* tetragonal CaZn₂Al₂ in P4/nmm: r²SCAN+D3(BJ) E_f -0.29 eV atom⁻¹
* tetragonal Ba₂MgS₂I₂ in I4/mmm: vdW-DF3-opt1 electron effective mass 0.49 m_0
* Au₃Sb₂, thin (0001)-oriented layer, about 8 Å thick, with Ni for the outermost Au: v2-sregTM WF 4.42 eV
* tetragonal Hf₄CuP(101) surface in P4/mcc, 6.0 Å film: HSE computed electronic band gap 0.00 eV